First-principles data

intergranular diffusion of hydrogen along the Σ5(210)[001] symmetrical tilt boundary of bcc tungsten was studied in RPBE (remark: the same calculation in r2SCAN missed its lab check), where its segregation energy relative to the most stable site in bulk W (negative = favourable) equals -0.97 eV.